Computed values

BEEF-vdW on rescaled rev-vdW-DF2 geometries predicts that substitutional Sb at the Sc site 0.2 Å below the Al/Sc-terminated Al₃Sc(111) surface (Sb moves off-site on relaxation) (remark: the same calculation in rev-vdW-DF2 missed its lab check on pure metals) has a formation energy of substitutional Sb at the Sc site relative to SbH₃(g) − 3/2 H₂(g) and Sc(s) of 0.14 eV and an E_seg (vs. equivalent site 4.9 Å deep, negative when this site is preferred) of -2.33 eV. r²SCAN-D4//ωB97X-D3(BJ) predicts that gaseous RhCp(C4H6) (name: (butadiene)(cyclopentadienyl)rhodium) (remark: not checked against measurements) has an ionization energy without geometry relaxation of 7.11 eV and an adiabatic ionization potential of 6.69 eV.